{"compound": "Cs4CuO2RbSe", "space_group": "P4/mmm", "method": "hybrid DFT (HSE06)", "calculated largest gap near EF [eV]": 2.038, "calculated HOMO-LUMO gap [eV]": 2.038}
{"compound": "Nb8Pd", "space_group": "Fmmm", "system": "(001) surface, 6.9 Å film", "method": "DFT (r2SCAN)", "surface formation energy [J m⁻²]": 2.60}